DFT results

BEEF-vdW run on Co1 Fe3 Sn8 [P422, No. 89] (remark: not the ground state) finished: near-Fermi-level density of states (DOS, window half-width ≈ 0.4 eV) = 0.715 states/eV per atom, spin polarization near the Fermi level = -33.74 %, largest local spin magnetic moment μ_spin = 2.022 μ_B, mixing energy relative to FeSn2 and CoSn2 in the I4/mcm structure = 14.37 meV per atom
r2SCAN+SOC run on Ta2ZnGa3 [R-3m] finished: formation enthalpy = -0.2 eV per atom
evGW0@r2SCAN run on HfSnS4 [P3m1], +1.5% biaxial strain in the (0001) plane, other dimensions held finished: calculated Eg (direct) = 2.981 eV
HSE06 run on Y3LuAl4 [Im-3m] finished: formation enthalpy = -0.5 eV per atom
PBEsol run on Ag4 Pd1 Sr1 [P-6m2, No. 187] (remark: without LO-TO splitting) finished: maximum zone-center phonon frequency (no LO-TO splitting) = 215 cm^-1
PET-OMAD-S (machine-learned potential) run on B2 Pb1 Se4 [I422, No. 97] finished: mean atomic volume = 21 A^3/atom
rVV10 run on Al1 In1 O3 [C2/m, No. 12] finished: lowest Γ-point phonon frequency excluding acoustic modes (imaginary reported as negative) = 96.45 cm^-1
r2SCAN run on Au1 Cu1 Mg4 [I422, No. 97] finished: ρ0 × λ (∥ c) = 12.05 10⁻¹⁶ Ω m²
r2SCAN run on Sr2ZnAlIn2 [P1] finished: near-Fermi-level density of states (DOS, window half-width ≈ 0.4 eV) = 0.358 states/eV per atom, frequency of the highest optical mode at Γ in the computed cell = 241.5 cm^-1
PBEsol run on ordered CuIn0.5Ga0.5S2 [I-4, No. 82], under uniaxial strain of -0.75% in the [110] direction finished: mean atomic volume = 19 A^3/atom
r2SCAN run on ordered LiTa0.5Nb0.5O3 [Amm2, No. 38], (001)-plane biaxial strain: +0.5% finished: lattice parameter along the a axis = 5.674 angstrom, unit-cell edge length b = 6.594 angstrom, unit-cell parameter c = 7.493 angstrom, crystallographic density Dx = 4.545 g/cm³, average nearest-neighbor distance = 1.895 angstrom, d_min(Ta–first shell) = 1.785 angstrom
HSE06 run on ordered PbSnSeTe0.5S0.5 [Cm, No. 8] finished: mean atomic volume = 29 A^3/atom
PET-OMat-S (machine-learned potential) run on ordered Hg0.8Cd0.2Se0.4Te0.6 [Imm2, No. 44], (010)-plane biaxial strain: -1% (remark: without LO-TO splitting) finished: maximum zone-center phonon frequency (no LO-TO splitting) = 161 cm^-1
r2SCAN+rVV10 run on Nb2 S8 Ta1 W1 [P3m1, No. 156] (remark: doubtful: it includes the strain energy of another functional's geometry) finished: formation enthalpy = -1.2 eV per atom
PBEsol run on ZrAu2 [I4/mmm] finished: near-Fermi-level density of states (DOS, window half-width ≈ 0.2 eV) = 0.543 states/eV per atom, mean carrier speed at the Fermi energy = 2.487 10⁵ m/s, G_VRH = 36.42 GPa, Young's modulus (Voigt–Reuss–Hill average) = 101.9 GPa, elastic stiffness c11 = 179.7 GPa, elastic stiffness c12 = 175.9 GPa
MS1 run on Be1 Mg1 S4 Zn2 [P-42m, No. 111] finished: calculated Eg (direct) = 3.549 eV
r2SCAN+D3(BJ) run on As4 Hg1 In4 S1 [R3m, No. 160] finished: mean atomic volume = 28 A^3/atom
r2SCAN run on ordered Ga0.8Al0.2As0.6Sb0.4 [R3m, No. 160], (10-10)-plane biaxial strain: -2.4% finished: lowest Γ-point phonon frequency excluding acoustic modes (imaginary reported as negative) = 36.76 cm^-1
rVV10 run on Bi1 Ge1 Te3 [R-3, No. 148] (remark: without LO-TO splitting) finished: maximum zone-center phonon frequency (no LO-TO splitting) = 264 cm^-1
PBEsol run on Bi1 Cu1 Hf1 S4 [Imma, No. 74] finished: mean atomic volume = 21 A^3/atom
r2SCAN run on Co1 H6 Lu1 [R-3m, No. 166], (0001)-plane biaxial strain: +1.5% finished: mean atomic volume = 7 A^3/atom
PBEsol run on Al4 N1 P1 Sb2 [Pm, No. 6] finished: mean atomic volume = 21 A^3/atom
HSE12 run on PdPtTe2 [C2/m] finished: near-Fermi-level density of states (DOS, window half-width ≈ 0.4 eV) = 0.365 states/eV per atom, frequency of the highest optical mode at Γ in the computed cell = 164.8 cm^-1, mixing energy relative to PdTe and PtTe in the P63/mmc structure = -35.91 meV per atom
PET-OMAD-S (machine-learned potential) run on F3 Rb1 Ta1 [Pm-3m, No. 221], (001)-plane biaxial strain: -1.5% finished: strain energy = 3.463 meV per atom, average in-plane stress (tensile positive) = -2.543 GPa
LDA run on TiAl [P-6m2] finished: lowest Γ-point phonon frequency excluding acoustic modes (imaginary reported as negative) = 182.3 cm^-1
rMS-RPBEl run on ordered Sc0.75Al0.25N [Pm-3m, No. 221], (001)-plane biaxial strain: +4.5% finished: strain energy = 50.00 meV per atom, average in-plane stress (tensile positive) = 14.90 GPa
HSE06 run on ordered Cs1.5Rb0.5Te [P-4m2, No. 115], (001)-plane biaxial strain: -0.75% finished: calculated Eg (direct) = 2.582 eV, strain energy = 0.401 meV per atom, average in-plane stress (tensile positive) = -0.148 GPa
HSE06 run on Sc2Se3 (scandium(III) selenide) [Pnma, No. 62] finished: calculated electronic band gap = 0.9 eV; vs experiment: Sc2Se3 (Fddd): band gap 2.13 eV
HSE06 run on Ca3AlGa2Si2NbO14 [C2] finished: calculated electronic band gap = 5.4 eV
HSE06 run on W2CrSi2C5 [P3m1], on the lattice of W2HfSi2C5 finished: net spin moment = 0.3 μB/atom
CAM-B3LYP run on K3 Lu3 S5 Se1 [P31m, No. 157] finished: calculated electronic band gap = 6.2 eV
rMS-RPBEl run on Co1 La1 Si1 [P4/nmm, No. 129] finished: near-Fermi-level density of states (DOS, window half-width ≈ 0.4 eV) = 0.602 states/eV per atom, spin polarization near the Fermi level = 17.79 %, largest local spin magnetic moment μ_spin = 0.567 μ_B